r2SCAN run on molybdenum (Mo) (Im-3m), ordered alloy with calcium at a site fraction x = 1/16 on the molybdenum sublattice, neutral Mo15Ca supercell, space group Pm-3m, uniaxial tension along [100], transverse stresses relaxed finished: true tensile stress σ at ε = 15% = 25.0 GPa
r2SCAN+rVV10 run on amorphous silicon nitride with excess silicon and 13 at.% incorporated H (SiN:H, simulated as Si52N56H16), reaction Si-N + HCl → Si-Cl + H-N of one molecule with one Si-N bond, for one representative 1.71 Å Si–N bond, attacked Si coordinated by 4 N, leaving N by 3 Si, at 105° and 117° to the breaking bond (remark: the glass is a bond-switching model; the attacked bond doesn't fully break) finished: calculated transition-state band gap at Γ = 2.46 eV, calculated zone-centre energy gap of the cell at the product geometry = 2.47 eV
r2SCAN+rVV10 on r2SCAN geometries run on initially clean Ru(0001) with 5.3 O atoms added per nm², recoil ejection of O from the surface, topmost O, bonded to 3 Ru atoms of the slab, initial velocity along the outward normal, 0.76 nm² supercell, T = 0 K (remark: the same calculation in r2SCAN missed its lab check on differences between elements' cohesive energies) finished: unrelaxed binding energy of O (cost of removal as a neutral atom, all atoms fixed) = 5.50 eV
r2SCAN run on O vacancy with added NH near the interface of Al2O3 on cation-terminated In0.5Ga0.5As(001), depth 0.1 Å in In0.5Ga0.5As from interface 1, upper cation-terminated In0.5Ga0.5As(001)/Al2O3 interface (remark: one site in one model; shallow levels aren't counted; includes a wider rearrangement of the stack) finished: q (E_VBM ≤ E_F ≤ E_CBM, In0.5Ga0.5As) = 0.00 e
RPBE//r2SCAN+rVV10 run on InN(0001) with adsorbed H, reaction Mg(C5H5)2(g) + H* → MgC5H5* + C5H6(g) (exchange with a surface group; the molecule's C atom bonds to the surface group's H atom, and the rest of the molecule stays on the surface) at a surface In atom, θ_H = 0.75 ML, cell area 1.30 nm² (remark: not checked against measurements) finished: E_a, largest rise from a local minimum to a saddle point = 1.52 eV, reverse barrier (largest rise from a minimum to a saddle) = 0.99 eV
PBEsol run on nickel (Ni) (Fm-3m), A-type step on the (111) surface, vicinal model: unreconstructed (335), single-height steps, terrace width = 7.8 Å finished: drop in ledge energy per repeat length on geometry optimization = 53 meV, number of missing neighbors within 2.94 Å per step period, in excess of those of the terraces = 2, periodicity L along the step direction = 2.45 angstrom, ledge height = 2.00 angstrom
r2SCAN + T-matrix and Boltzmann transport run on B3 aluminum arsenide, Cr_{Al} defect, charge state -1, 4 unpaired electrons, free-carrier scattering neglected, defect concentration 1 × 10²⁰ cm⁻³ (remark: this method missed its lab check on dopants that give free carriers; the defect's scattering is probably a little low; leaves out scattering by the defect's spin or reorientation) finished: avg. phonon-defect relaxation rate 1/τ_def (f = 0.5 THz) = 0.40 ns⁻¹, avg. phonon-defect relaxation rate 1/τ_def (f = 1 THz) = 14 ns⁻¹, avg. phonon-defect relaxation rate 1/τ_def (f = 1.5 THz) = 210 ns⁻¹, avg. phonon-defect relaxation rate 1/τ_def (f = 2 THz) = 200 ns⁻¹, avg. phonon-defect relaxation rate 1/τ_def (f = 3 THz) = 84 ns⁻¹, avg. phonon-defect relaxation rate 1/τ_def (f = 4 THz) = 71 ns⁻¹
DD-r2SCAN run on monoclinic hafnium oxide (P21/c), Mg_{Hf}–H_{i} complex, spin-polarized, total moment 1 μB at charge state 0 and 0 μB at charge state -1 (remark: one charge is never the lowest (negative U); such values missed their lab check) finished: effective harmonic phonon energy of the q = 0 potential energy curve in the 0/-1 configuration coordinate diagram = 28 meV, Franck–Condon shift d_FC in charge state -1, from the geometry of charge state 0 = 1.66 eV, S (q = -1, from the q = 0 geometry) = 48, effective harmonic phonon energy of the q = -1 potential energy curve in the 0/-1 configuration coordinate diagram = 31 meV, emission linewidth at 0 K for electron capture by the 0 charge state = 0.60 eV
DD-PBE0 on r2SCAN geometries run on an extra Ta atom in amorphous In2O3, Fermi level at mid-gap (remark: not checked against measurements; a learned potential made the glass; the cell was lower at charge +3 and +4, which isn't counted) finished: preferred charge state = 5 e
PBEsol (partly with r2SCAN force constants) + T-matrix and Boltzmann transport run on zinc blende aluminum antimonide, Fe_{Al} defect, neutral defect with 5 unpaired electrons, concentration 1 × 10²⁰ cm⁻³ (remark: the same calculation in r2SCAN missed its lab check; leaves out scattering by the defect's spin or reorientation) finished: lattice thermal conductivity κ_L at 300 K in the mass-only approximation for defect scattering = 37.6 W/(m K), lattice thermal conductivity κ_L at 300 K including only the force-constant perturbation of the defect = 29.1 W/(m K)
r2SCAN with semicore states run on amorphous In-Ga-Zn oxide (In:Ga:Zn = 3:2:1), In atom (bonded to 4 O at 2.04 to 2.13 Å), defect-free, quenched sample 5 (remark: such values missed their lab check, which had only other elements; a learned potential made the glass) finished: C_Q (e²qQ/h) of ¹¹⁵In = 286 MHz
LAK ΔSCF on r2SCAN geometries run on amorphous In-Ga-Zn oxide (In:Ga:Zn = 3:1:2), Ga atom (with a share of the trapped electrons; neighbours O at 1.87, 1.88 and 1.91 Å; nearest metal In at 2.73 Å; 2.6 Å from the defect) at interstitial H (charge -1; as a hydroxyl; nearest metals Ga at 2.6 Å, In at 2.7 Å, In at 2.7 Å, Zn at 2.8 Å and Zn at 2.8 Å) (remark: not checked against measurements; a learned potential made the glass; metals trap two of the electrons, and in HSE06 such forms are almost never as stable as charge +1; includes a lasting rearrangement of the glass; without the cell's charged background, about 0.2 eV higher per unit of positive charge) finished: E_B(Ga 2p) − ⟨E_B(Ga 2p, defect-free film)⟩ = -0.29 eV
transition-state theory on ωB97M-V//r2SCAN+rVV10 run on hydroxylated bixbyite Y2O3(111), with 3.1 bridging OH per nm², reaction O-H* + Y(MeCp)3 → O-Y(MeCp)2* + MeCpH (first ligand exchange), 1.94 nm² cell (remark: r2SCAN+rVV10 missed its lab check on barriers; a higher saddle may lie on the way; the products lie above the transition state) finished: log10 of the surface reaction rate constant in s⁻¹, starting from the adsorbed state, at 100 °C = -3.9, log10 of the surface reaction rate constant in s⁻¹, starting from the adsorbed state, at 200 °C = -0.3, log10 of the surface reaction rate constant in s⁻¹, starting from the adsorbed state, at 300 °C = 2.1, log10 of the surface reaction rate constant in s⁻¹, starting from the adsorbed state, at 400 °C = 3.7
r2SCAN ΔSCF run on non-crystalline In–Ga–Zn oxide with [In]:[Ga]:[Zn] = 3:1:1, O atom (neighbours Ga at 1.84 Å (which has 4 O), In at 2.17 Å (6 O), In at 2.19 Å (6 O)), quenched sample no. 8, free of defects (remark: not checked against measurements; a learned potential made the glass) finished: E_B(O 1s) − ⟨E_B(O 1s, defect-free film)⟩ = 0.25 eV
harmonic transition-state theory on optB88-vdW//rev-vdW-DF2 run on reaction cyclo[CH(O)CHCHCHCH]* → (Cp)* + O* on Rh(111) precovered with 9.9 O per nm², slab area 1.01 × 10⁻¹⁴ cm² per cell (remark: the same calculation in rev-vdW-DF2 missed its lab check on clean surfaces' barriers; the layer rearranges into a higher form than its reference, and a lower one may exist; the search may have missed a lower arrangement of the layer) finished: lg(k_rev/s⁻¹) at 300 °C, site-normalised, unit coverages = -0.1
r2SCAN+rVV10 on rev-vdW-DF2 geometries run on OH-saturated 4H-SiC(0001), each outermost Si carrying one OH, ordered monolayer of the aminosilane C10H12F5NSi (O-H* + R-SiMe2(NMe2) → O-SiMe2R* + HNMe2, R = pentafluorophenyl), Γ = 3.05 molecules nm⁻², 2/cell (remark: not checked against measurements; on the hexagonally stacked one of this polytype's two terraces) finished: reaction energy per molecule relative to the uncoated surface and gas-phase molecules (negative = favorable) = 0.26 eV
r2SCAN run on beta-gallium oxide (C2/m), Be_{Ga}–C_{O} complex, charge +1, at a 4-fold site of Ga, 4-fold site of Ga and a 3-fold site of O, C1 symmetry, local vibrational mode: the 2nd highest of 3, shared by the defect's Be and C (remark: its lab check passed, but had no case like this) finished: harm. freq. = 1084 1/cm, harmonic LVM frequency (defect carbon as ¹³C instead of ¹²C) = 1078 1/cm, harmonic frequency ω with an O atom 1.51 Å away from the defect's Be labeled as ¹⁸O instead of ¹⁶O = 1076 1/cm
ωB97M-V/SMD//B3LYP-D4 run on aqueous acid attack by H3O⁺ on cluster-modeled SiCN (SiF3-N(CH3)2) with hydrolytic Si-N bond rupture, 3 additional explicit waters, etchant concentration 1 mol/L, associative mechanism, alternative to the lowest-energy path located (remark: this method missed its lab check; ωB97M-V's Si-N barriers are far below those from measured etch rates) finished: ΔG‡ at 25 °C (maximum rise in G from the reactants or any prior minimum) = 60.9 kJ mol⁻¹
rev-vdW-DF2 on r2SCAN+rVV10 geometries run on SiO2 in a low-density amorphous state, reaction Si-O + NH3 → Si-NH2 + H-O of one molecule with one Si-O bond, for the bond with the lowest-energy transition state found (remark: barely checked against measurements; the glass is a bond-switching model; probably about 0.2 eV too low, to judge by coupled cluster on molecules) finished: activation energy E_a from the lowest-energy pre-reaction state at the bond = 1.39 eV
HSE06 on HSE06+D3(BJ) geometries run on amorphous HfO2 on monolayer MoS2, O atom (bonded to 2 Hf at 2.15 to 2.16 Å with an angle of 132°; 3.1 Å from the defect's centre; 2.1 Å into the amorphous HfO2 from the interface) at an O dangling bond (backed by three Hf) (charge 0; spin moment 1 μB; 2.0 Å into the amorphous HfO2 from the interface) in a stack (remark: one small model of the interface; the carrier is trapped on other atoms nearby) finished: q_IAO(O) in the ground state = -0.47 e
HSE06 run on regular Si atom (as a self-trapping site) near the interface of amorphous HfO2 on amorphous SiO2, 2.9 Å from interface 1 in a-SiO2, coordinated by 4 O (remark: one site in one model; one charge is only metastable; a nearby site is lower; not converged with the cell's size; this method missed its lab check) finished: optical (vertical) transition level ε_opt(-2→-1) with respect to the valence band maximum of amorphous HfO2 = 3.60 eV, lattice relaxation energy following the vertical -2 → -1 transition = 2.09 eV, mass-weighted distortion ΔQ (-1/-2) = 8.8 amu^½ Å
HSE06-D3(BJ) on r2SCAN+rVV10 geometries run on AP-stacked CdCl2-on-SnSe2 bilayer in the AbC CbA registry, registry given bottom first, anions in caps, strained to a shared lattice constant a (remark: not checked against measurements; sensitive to the layer spacing, which this method didn't relax) finished: total energy relative to the AbC AcB stacking = 86.52 meV per unit cell
HSE06 ΔSCF on r2SCAN geometries run on alpha-alumina (R-3c), Ge_{Al}–Zr_{Al} complex, charge -2, atom: Al with 3 O at 1.79 Å, 2.5 Å from the defect (remark: such values missed their lab check, which had only other elements) finished: Al 2p BE shift vs. pristine crystal = -1.19 eV
ωB97X-D3(BJ) run on the gas-phase ligand exchange NbHF4 + AlH3 → NbH2F3 + AlH2F finished: Nb-H distance (new bond, first product) = 1.73 angstrom, first-product Mayer bond order for the newly created Nb–H bond = 0.98, Hirshfeld charge q(Nb) in the first product = 0.95 e, length of the newly formed Al–F bond in the second product = 1.66 angstrom, Mayer bond order (MBO) of the newly formed Al–F bond in the second product = 1.08, Hirshfeld charge of the aluminum atom in the second product = 0.61 e